Calculated properties

At the r2SCAN+rVV10 level, a surface In atom (bonded to 5 O, and to Br of the adsorbate; 0.9 Å below the adsorbate-free surface's top heavy atom; one of 2 alike) beside reacted HBr (split into Br (on In) and H (on O)) on bare bixbyite In2O3(111) (coverage 0.56 per nm²) (remark: other products may be lower) shows a minimum bond distance r_min(In–O) of 2.13 Å, a distance from In to its farthest bonded O neighbor of 2.29 Å and an indium–bromine bond distance to the adsorbate of 2.81 Å.